DFT results

r2SCAN + Boltzmann transport with a constant mean free path predicts that Na₂CdSn [P6₃/mmc] (r2SCAN structure) (remark: not checked against measurements; its Fermi surface is small, so slight doping could change this greatly) has a Δρ⊥/ρ0 (orbital, averaged over three axes, Bλ = 100 T·nm) of 7.1 %, a Δρ⊥/ρ0 (orbital, averaged over three axes, Bλ = 1000 T·nm) of 190 %, a relative resistivity change from orbital motion in a longitudinal magnetic field, averaged over three axes at Bℓ = 100 T nm of 0.24 % and a relative resistivity change from orbital motion in a longitudinal magnetic field, averaged over three axes at Bℓ = 1000 T nm of 3.6 %.
HSE06 + Boltzmann transport with a constant mean free path predicts that Hf2Cd [I4/mmm] (r2SCAN structure) (remark: not checked against measurements) has a Δρ⊥/ρ0 (orbital, averaged over three axes, Bλ = 100 T·nm) of 2.0 %, a Δρ⊥/ρ0 (orbital, averaged over three axes, Bλ = 1000 T·nm) of 71 %, a relative resistivity change from orbital motion in a longitudinal magnetic field, averaged over three axes at Bℓ = 100 T nm of 1.0 % and a relative resistivity change from orbital motion in a longitudinal magnetic field, averaged over three axes at Bℓ = 1000 T nm of 17 %.
PBEsol + Boltzmann transport with a constant mean free path predicts that Nb5Ge3 [I4/mcm] (r2SCAN structure) (remark: not checked against measurements) has a Δρ⊥/ρ0 (orbital, averaged over three axes, Bλ = 100 T·nm) of 4.2 %, a Δρ⊥/ρ0 (orbital, averaged over three axes, Bλ = 1000 T·nm) of 67 %, a relative resistivity change from orbital motion in a longitudinal magnetic field, averaged over three axes at Bℓ = 100 T nm of 1.5 % and a relative resistivity change from orbital motion in a longitudinal magnetic field, averaged over three axes at Bℓ = 1000 T nm of 23 %.
LAK + Boltzmann transport with a constant mean free path gives Pt₅AgSi [P4/mmm] (r2SCAN structure) (remark: not checked against measurements) a Δρ⊥/ρ0 (orbital, averaged over three axes, Bλ = 100 T·nm) of 2.8 %, a Δρ⊥/ρ0 (orbital, averaged over three axes, Bλ = 1000 T·nm) of 54 %, a relative resistivity change from orbital motion in a longitudinal magnetic field, averaged over three axes at Bℓ = 100 T nm of 1.3 % and a relative resistivity change from orbital motion in a longitudinal magnetic field, averaged over three axes at Bℓ = 1000 T nm of 21 %.
r2SCAN + SOC + Boltzmann transport with a constant mean free path predicts that YMgAl [P-62m] (r2SCAN structure) (remark: not checked against measurements) has a Δρ⊥/ρ0 (orbital, averaged over three axes, Bλ = 100 T·nm) of 2.3 %, a Δρ⊥/ρ0 (orbital, averaged over three axes, Bλ = 1000 T·nm) of 100 %, a relative resistivity change from orbital motion in a longitudinal magnetic field, averaged over three axes at Bℓ = 100 T nm of 0.54 % and a relative resistivity change from orbital motion in a longitudinal magnetic field, averaged over three axes at Bℓ = 1000 T nm of 11 %.
PBEsol + Boltzmann transport with a constant mean free path predicts that Zr₂Al₃ [Fdd2] (r2SCAN structure, axes c < a < b) (remark: not checked against measurements) has a Δρ⊥/ρ0 (orbital, averaged over three axes, Bλ = 100 T·nm) of 1.5 %, a Δρ⊥/ρ0 (orbital, averaged over three axes, Bλ = 1000 T·nm) of 43 %, a relative resistivity change from orbital motion in a longitudinal magnetic field, averaged over three axes at Bℓ = 100 T nm of 0.55 % and a relative resistivity change from orbital motion in a longitudinal magnetic field, averaged over three axes at Bℓ = 1000 T nm of 16 %.
r2SCAN + Boltzmann transport with a constant mean free path predicts that LuNiSi₂ [Cmcm] (r2SCAN structure, axes a < c < b) (remark: not checked against measurements) has a Δρ⊥/ρ0 (orbital, averaged over three axes, Bλ = 100 T·nm) of 1.9 %, a Δρ⊥/ρ0 (orbital, averaged over three axes, Bλ = 1000 T·nm) of 45 %, a relative resistivity change from orbital motion in a longitudinal magnetic field, averaged over three axes at Bℓ = 100 T nm of 0.86 % and a relative resistivity change from orbital motion in a longitudinal magnetic field, averaged over three axes at Bℓ = 1000 T nm of 16 %.
r2SCAN + SOC + Boltzmann transport with a constant mean free path gives B2 LaZn (r2SCAN structure) (remark: not checked against measurements; the lattice has imaginary phonons at 295 K in one or more functionals) a Δρ⊥/ρ0 (orbital, averaged over three axes, Bλ = 100 T·nm) of 0.50 %, a Δρ⊥/ρ0 (orbital, averaged over three axes, Bλ = 1000 T·nm) of 14 %, a relative resistivity change from orbital motion in a longitudinal magnetic field, averaged over three axes at Bℓ = 100 T nm of 0.14 % and a relative resistivity change from orbital motion in a longitudinal magnetic field, averaged over three axes at Bℓ = 1000 T nm of 2.7 %.
LAK + Boltzmann transport with a constant mean free path gives ScPtGa [Pnma] (r2SCAN structure, axes b < a < c) (remark: not checked against measurements) a Δρ⊥/ρ0 (orbital, averaged over three axes, Bλ = 100 T·nm) of 2.3 %, a Δρ⊥/ρ0 (orbital, averaged over three axes, Bλ = 1000 T·nm) of 50 %, a relative resistivity change from orbital motion in a longitudinal magnetic field, averaged over three axes at Bℓ = 100 T nm of 0.95 % and a relative resistivity change from orbital motion in a longitudinal magnetic field, averaged over three axes at Bℓ = 1000 T nm of 16 %.
HSE06 + Boltzmann transport with a constant mean free path gives MnP-type MoAs (r2SCAN structure, axes b < a < c) (remark: not checked against measurements) a Δρ⊥/ρ0 (orbital, averaged over three axes, Bλ = 100 T·nm) of 1.0 %, a Δρ⊥/ρ0 (orbital, averaged over three axes, Bλ = 1000 T·nm) of 27 %, a relative resistivity change from orbital motion in a longitudinal magnetic field, averaged over three axes at Bℓ = 100 T nm of 0.47 % and a relative resistivity change from orbital motion in a longitudinal magnetic field, averaged over three axes at Bℓ = 1000 T nm of 7.0 %.
PBEsol + Boltzmann transport with a constant mean free path predicts that LaPd₂Ge₂ [I4/mmm] (r2SCAN structure) (remark: not checked against measurements) has a Δρ⊥/ρ0 (orbital, averaged over three axes, Bλ = 100 T·nm) of 0.74 %, a Δρ⊥/ρ0 (orbital, averaged over three axes, Bλ = 1000 T·nm) of 21 %, a relative resistivity change from orbital motion in a longitudinal magnetic field, averaged over three axes at Bℓ = 100 T nm of 0.27 % and a relative resistivity change from orbital motion in a longitudinal magnetic field, averaged over three axes at Bℓ = 1000 T nm of 8.5 %.
LAK + Boltzmann transport with a constant mean free path gives Ti₂Sn₃ [Cmce] (r2SCAN structure, axes a < c < b) (remark: not checked against measurements) a Δρ⊥/ρ0 (orbital, averaged over three axes, Bλ = 100 T·nm) of 3.2 %, a Δρ⊥/ρ0 (orbital, averaged over three axes, Bλ = 1000 T·nm) of 83 %, a relative resistivity change from orbital motion in a longitudinal magnetic field, averaged over three axes at Bℓ = 100 T nm of 1.8 % and a relative resistivity change from orbital motion in a longitudinal magnetic field, averaged over three axes at Bℓ = 1000 T nm of 33 %.
r2SCAN + SOC + Boltzmann transport with a constant mean free path predicts that Ca₄In₂N [I4₁/amd] (r2SCAN structure) (remark: not checked against measurements) has a Δρ⊥/ρ0 (orbital, averaged over three axes, Bλ = 100 T·nm) of 1.7 %, a Δρ⊥/ρ0 (orbital, averaged over three axes, Bλ = 1000 T·nm) of 44 %, a relative resistivity change from orbital motion in a longitudinal magnetic field, averaged over three axes at Bℓ = 100 T nm of 0.089 % and a relative resistivity change from orbital motion in a longitudinal magnetic field, averaged over three axes at Bℓ = 1000 T nm of 0.95 %.
PBEsol + Boltzmann transport with a constant mean free path predicts that YPdIn [P-62m] (r2SCAN structure) (remark: not checked against measurements) has a Δρ⊥/ρ0 (orbital, averaged over three axes, Bλ = 100 T·nm) of 3.3 %, a Δρ⊥/ρ0 (orbital, averaged over three axes, Bλ = 1000 T·nm) of 61 %, a relative resistivity change from orbital motion in a longitudinal magnetic field, averaged over three axes at Bℓ = 100 T nm of 1.5 % and a relative resistivity change from orbital motion in a longitudinal magnetic field, averaged over three axes at Bℓ = 1000 T nm of 21 %.
LAK + Boltzmann transport with a constant mean free path predicts that HfPtGa [P-62c] (r2SCAN structure) (remark: not checked against measurements) has a Δρ⊥/ρ0 (orbital, averaged over three axes, Bλ = 100 T·nm) of 1.9 %, a Δρ⊥/ρ0 (orbital, averaged over three axes, Bλ = 1000 T·nm) of 62 %, a relative resistivity change from orbital motion in a longitudinal magnetic field, averaged over three axes at Bℓ = 100 T nm of 0.75 % and a relative resistivity change from orbital motion in a longitudinal magnetic field, averaged over three axes at Bℓ = 1000 T nm of 21 %.
PBEsol + Boltzmann transport with a constant mean free path gives bcc Rb (r2SCAN structure) (remark: not checked against measurements) a Δρ⊥/ρ0 (orbital, averaged over three axes, Bλ = 100 T·nm) of 0.001 %, a Δρ⊥/ρ0 (orbital, averaged over three axes, Bλ = 1000 T·nm) of 0.051 %, a relative resistivity change from orbital motion in a longitudinal magnetic field, averaged over three axes at Bℓ = 100 T nm of 0.001 % and a relative resistivity change from orbital motion in a longitudinal magnetic field, averaged over three axes at Bℓ = 1000 T nm of 0.035 %.
HSE06 + Boltzmann transport with a constant mean free path gives Pd13Tl9 [P-3m1] (r2SCAN structure) (remark: not checked against measurements) a Δρ⊥/ρ0 (orbital, averaged over three axes, Bλ = 100 T·nm) of 7.3 %, a Δρ⊥/ρ0 (orbital, averaged over three axes, Bλ = 1000 T·nm) of 110 %, a relative resistivity change from orbital motion in a longitudinal magnetic field, averaged over three axes at Bℓ = 100 T nm of 4.0 % and a relative resistivity change from orbital motion in a longitudinal magnetic field, averaged over three axes at Bℓ = 1000 T nm of 40 %.
r2SCAN + SOC + Boltzmann transport with a constant mean free path predicts that LiPtAl₂ [Fm-3m] (r2SCAN structure) (remark: not checked against measurements) has a Δρ⊥/ρ0 (orbital, averaged over three axes, Bλ = 100 T·nm) of 0.35 %, a Δρ⊥/ρ0 (orbital, averaged over three axes, Bλ = 1000 T·nm) of 17 %, a relative resistivity change from orbital motion in a longitudinal magnetic field, averaged over three axes at Bℓ = 100 T nm of 0.27 % and a relative resistivity change from orbital motion in a longitudinal magnetic field, averaged over three axes at Bℓ = 1000 T nm of 10 %.
PBEsol + Boltzmann transport with a constant mean free path gives LaRu₃Si₂ [P6/mmm] (r2SCAN structure) (remark: not checked against measurements) a Δρ⊥/ρ0 (orbital, averaged over three axes, Bλ = 100 T·nm) of 1.2 %, a Δρ⊥/ρ0 (orbital, averaged over three axes, Bλ = 1000 T·nm) of 44 %, a relative resistivity change from orbital motion in a longitudinal magnetic field, averaged over three axes at Bℓ = 100 T nm of 0.25 % and a relative resistivity change from orbital motion in a longitudinal magnetic field, averaged over three axes at Bℓ = 1000 T nm of 8.3 %.
r2SCAN + Boltzmann transport with a constant mean free path gives B32 LiZn (r2SCAN structure) (remark: not checked against measurements) a Δρ⊥/ρ0 (orbital, averaged over three axes, Bλ = 100 T·nm) of 0.44 %, a Δρ⊥/ρ0 (orbital, averaged over three axes, Bλ = 1000 T·nm) of 17 %, a relative resistivity change from orbital motion in a longitudinal magnetic field, averaged over three axes at Bℓ = 100 T nm of 0.29 % and a relative resistivity change from orbital motion in a longitudinal magnetic field, averaged over three axes at Bℓ = 1000 T nm of 9.0 %.
r2SCAN + SOC + Boltzmann transport with a constant mean free path gives cubic LuCu₅ (r2SCAN structure) (remark: not checked against measurements) a Δρ⊥/ρ0 (orbital, averaged over three axes, Bλ = 100 T·nm) of 4.0 %, a Δρ⊥/ρ0 (orbital, averaged over three axes, Bλ = 1000 T·nm) of 73 %, a relative resistivity change from orbital motion in a longitudinal magnetic field, averaged over three axes at Bℓ = 100 T nm of 1.6 % and a relative resistivity change from orbital motion in a longitudinal magnetic field, averaged over three axes at Bℓ = 1000 T nm of 28 %.
r2SCAN + SOC + Boltzmann transport with a constant mean free path gives ZrNi₂Al₅ [I4/mmm] (r2SCAN structure) (remark: not checked against measurements) a Δρ⊥/ρ0 (orbital, averaged over three axes, Bλ = 100 T·nm) of 1.4 %, a Δρ⊥/ρ0 (orbital, averaged over three axes, Bλ = 1000 T·nm) of 42 %, a relative resistivity change from orbital motion in a longitudinal magnetic field, averaged over three axes at Bℓ = 100 T nm of 0.54 % and a relative resistivity change from orbital motion in a longitudinal magnetic field, averaged over three axes at Bℓ = 1000 T nm of 16 %.
r2SCAN + Boltzmann transport with a constant mean free path predicts that IrBi₂ [P2₁/c] (r2SCAN structure, axes b < a < c) (remark: not checked against measurements; without dispersion, so weakly bound layers or chains may lie too far apart) has a Δρ⊥/ρ0 (orbital, averaged over three axes, Bλ = 100 T·nm) of 4.1 %, a Δρ⊥/ρ0 (orbital, averaged over three axes, Bλ = 1000 T·nm) of 190 %, a relative resistivity change from orbital motion in a longitudinal magnetic field, averaged over three axes at Bℓ = 100 T nm of 1.2 % and a relative resistivity change from orbital motion in a longitudinal magnetic field, averaged over three axes at Bℓ = 1000 T nm of 21 %.
r2SCAN + SOC + Boltzmann transport with a constant mean free path predicts that LaNi₂Sn₂ [I4/mmm] (r2SCAN structure) (remark: not checked against measurements) has a Δρ⊥/ρ0 (orbital, averaged over three axes, Bλ = 100 T·nm) of 0.89 %, a Δρ⊥/ρ0 (orbital, averaged over three axes, Bλ = 1000 T·nm) of 21 %, a relative resistivity change from orbital motion in a longitudinal magnetic field, averaged over three axes at Bℓ = 100 T nm of 0.33 % and a relative resistivity change from orbital motion in a longitudinal magnetic field, averaged over three axes at Bℓ = 1000 T nm of 8.2 %.
PBEsol + Boltzmann transport with a constant mean free path gives HfOs [Pm-3m] (r2SCAN structure) (remark: not checked against measurements) a Δρ⊥/ρ0 (orbital, averaged over three axes, Bλ = 100 T·nm) of 1.3 %, a Δρ⊥/ρ0 (orbital, averaged over three axes, Bλ = 1000 T·nm) of 55 %, a relative resistivity change from orbital motion in a longitudinal magnetic field, averaged over three axes at Bℓ = 100 T nm of 0.15 % and a relative resistivity change from orbital motion in a longitudinal magnetic field, averaged over three axes at Bℓ = 1000 T nm of 2.1 %.
PBEsol + Boltzmann transport with a constant mean free path gives pyrite-type PdSb₂ (r2SCAN structure) (remark: not checked against measurements) a Δρ⊥/ρ0 (orbital, averaged over three axes, Bλ = 100 T·nm) of 3.6 %, a Δρ⊥/ρ0 (orbital, averaged over three axes, Bλ = 1000 T·nm) of 110 %, a relative resistivity change from orbital motion in a longitudinal magnetic field, averaged over three axes at Bℓ = 100 T nm of 0.94 % and a relative resistivity change from orbital motion in a longitudinal magnetic field, averaged over three axes at Bℓ = 1000 T nm of 12 %.
r2SCAN + Boltzmann transport with a constant mean free path predicts that Na₂Ca₂Ta₃O₁₀ [I4/mmm] (r2SCAN structure) (remark: not checked against measurements) has a Δρ⊥/ρ0 (orbital, averaged over three axes, Bλ = 100 T·nm) of 0.76 %, a Δρ⊥/ρ0 (orbital, averaged over three axes, Bλ = 1000 T·nm) of 50 %, a relative resistivity change from orbital motion in a longitudinal magnetic field, averaged over three axes at Bℓ = 100 T nm of 0.15 % and a relative resistivity change from orbital motion in a longitudinal magnetic field, averaged over three axes at Bℓ = 1000 T nm of 2.6 %.
HSE06 + Boltzmann transport with a constant mean free path predicts that ScAgGe [P-62m] (r2SCAN structure) (remark: not checked against measurements) has a Δρ⊥/ρ0 (orbital, averaged over three axes, Bλ = 100 T·nm) of 3.2 %, a Δρ⊥/ρ0 (orbital, averaged over three axes, Bλ = 1000 T·nm) of 140 %, a relative resistivity change from orbital motion in a longitudinal magnetic field, averaged over three axes at Bℓ = 100 T nm of 1.3 % and a relative resistivity change from orbital motion in a longitudinal magnetic field, averaged over three axes at Bℓ = 1000 T nm of 25 %.
HSE06 + Boltzmann transport with a constant mean free path predicts that Li9Al4 [C2/m] (r2SCAN structure, axes b < c < a) (remark: not checked against measurements) has a Δρ⊥/ρ0 (orbital, averaged over three axes, Bλ = 100 T·nm) of 2.1 %, a Δρ⊥/ρ0 (orbital, averaged over three axes, Bλ = 1000 T·nm) of 46 %, a relative resistivity change from orbital motion in a longitudinal magnetic field, averaged over three axes at Bℓ = 100 T nm of 0.75 % and a relative resistivity change from orbital motion in a longitudinal magnetic field, averaged over three axes at Bℓ = 1000 T nm of 15 %.
r2SCAN + Boltzmann transport with a constant mean free path gives Ba₅Sn₃ [I4/mcm] (r2SCAN structure) (remark: not checked against measurements; its Fermi surface is small, so slight doping could change this greatly) a Δρ⊥/ρ0 (orbital, averaged over three axes, Bλ = 100 T·nm) of 2.3 %, a Δρ⊥/ρ0 (orbital, averaged over three axes, Bλ = 1000 T·nm) of 110 %, a relative resistivity change from orbital motion in a longitudinal magnetic field, averaged over three axes at Bℓ = 100 T nm of 0.20 % and a relative resistivity change from orbital motion in a longitudinal magnetic field, averaged over three axes at Bℓ = 1000 T nm of 2.6 %.
r2SCAN + SOC + Boltzmann transport with a constant mean free path gives delta-NbNi₃ (r2SCAN structure, axes a < c < b) (remark: not checked against measurements) a Δρ⊥/ρ0 (orbital, averaged over three axes, Bλ = 100 T·nm) of 1.2 %, a Δρ⊥/ρ0 (orbital, averaged over three axes, Bλ = 1000 T·nm) of 38 %, a relative resistivity change from orbital motion in a longitudinal magnetic field, averaged over three axes at Bℓ = 100 T nm of 0.32 % and a relative resistivity change from orbital motion in a longitudinal magnetic field, averaged over three axes at Bℓ = 1000 T nm of 7.4 %.
r2SCAN + SOC + Boltzmann transport with a constant mean free path predicts that YAuSn [P6₃mc] (r2SCAN structure) (remark: not checked against measurements) has a Δρ⊥/ρ0 (orbital, averaged over three axes, Bλ = 100 T·nm) of 1.8 %, a Δρ⊥/ρ0 (orbital, averaged over three axes, Bλ = 1000 T·nm) of 110 %, a relative resistivity change from orbital motion in a longitudinal magnetic field, averaged over three axes at Bℓ = 100 T nm of 0.30 % and a relative resistivity change from orbital motion in a longitudinal magnetic field, averaged over three axes at Bℓ = 1000 T nm of 8.4 %.